## HfW3N (P4/nmm)
r²SCAN results
net magnetization: 0.00 μ_B/atom

## PdAu (P-6m2)
r²SCAN results
net magnetization: 0.00 μ_B/atom

## trigonal ScNbGaC (P$\bar{3}$m1, No. 164)
r²SCAN results
net magnetization: 0.00 μ_B/atom

## orthorhombic BaSnH (Cmcm, No. 63)
r2SCAN+rVV10 results
net magnetization: 0.00 μ_B/atom

## HgNbVO6 (C2/m)
r2SCAN+D4 results
net magnetization: 0.00 μ_B/atom

## monoclinic Li$_{2}$CoO$_{3}$ (C2/m, No. 12)
HSE results
net magnetization: 0.00 μ_B/atom

## LaYAg2 (P4/mmm)
r²SCAN results
remark: the magnetic order is undecided
net magnetization: 0.03 μ_B/atom

## elpasolite Cs$_{2}$LiLaCl$_{6}$
r2SCAN+rVV10 results
net magnetization: 0.00 μ_B/atom

## trigonal Ta$_{2}$NbS$_{6}$ (P$\bar{3}$1m, No. 162)
optB86b-vdW results
net magnetization: 0.00 μ_B/atom

## Mg2Rh4TlSn (P4/mmm)
r²SCAN results
net magnetization: 0.00 μ_B/atom

## LuAsO4 (I41/a)
HSE results
net magnetization: 0.00 μ_B/atom

## monoclinic Rb$_{2}$V$_{4}$O$_{11}$ (P2, No. 3)
r²SCAN results
net magnetization: 0.00 μ_B/atom

## cubic LiMg$_{2}$Ir (Fm$\bar{3}$m, No. 225)
DFT-LDA results
net magnetization: 0.00 μ_B/atom

## rhombohedral Tl$_{2}$PbW$_{2}$O$_{8}$ (R$\bar{3}$m, No. 166)
r2SCAN+rVV10 results
net magnetization: 0.00 μ_B/atom

## cubic AcGaO$_{3}$ (Pm$\bar{3}$m, No. 221)
r²SCAN results
net magnetization: 0.00 μ_B/atom

## hexagonal ThRhSb (P6$_{3}$mc, No. 186)
r²SCAN results
net magnetization: 0.00 μ_B/atom

## triclinic NbOI$_{2}$ (P$\bar{1}$, No. 2)
r2SCAN+rVV10 results
net magnetization: 0.00 μ_B/atom

## monoclinic Na$_{3}$VO$_{4}$ (P2$_{1}$, No. 4)
r²SCAN results
net magnetization: 0.00 μ_B/atom

## In2Te2S (Cc)
r2SCAN+rVV10 results
net magnetization: 0.00 μ_B/atom

## hexagonal PI$_{3}$ (P6$_{3}$, No. 173)
r2SCAN+rVV10 results
net magnetization: 0.00 μ_B/atom

## hexagonal Zr$_{2}$NSe (P6$_{3}$/mmc, No. 194)
r²SCAN results
net magnetization: 0.00 μ_B/atom

## cubic Li$_{2}$ZnSb (Fm$\bar{3}$m, No. 225)
r2SCAN+rVV10 results
net magnetization: 0.00 μ_B/atom

## CsLiBi2 (R-3m)
r²SCAN results
net magnetization: 0.00 μ_B/atom

## BaIr2P2 (I4/mmm)
DFT-LDA results
net magnetization: 0.00 μ_B/atom

## cubic LiPaF$_{6}$ (Fm$\bar{3}$m, No. 225)
r²SCAN results
net magnetization: 0.00 μ_B/atom

## orthorhombic BaCa$_{2}$F$_{6}$ (Immm, No. 71)
HSE results
net magnetization: 0.00 μ_B/atom

## tetragonal LaYTe (I4/mmm, No. 139)
GGA-PBE results
net magnetization: 0.00 μ_B/atom

## rhombohedral Li$_{8}$BaAl (R$\bar{3}$m, No. 166)
r²SCAN results
net magnetization: 0.00 μ_B/atom

## NbOCl3 (P-421m)
r2SCAN+D4 results
net magnetization: 0.00 μ_B/atom

## Bi2O2Se (I4/mmm)
r²SCAN results
net magnetization: 0.00 μ_B/atom

## orthorhombic Ni$_{3}$InAs (Pbcm, No. 57)
r²SCAN results
net magnetization: 0.00 μ_B/atom

## orthorhombic BaO (Cmcm, No. 63)
r²SCAN results
net magnetization: 0.00 μ_B/atom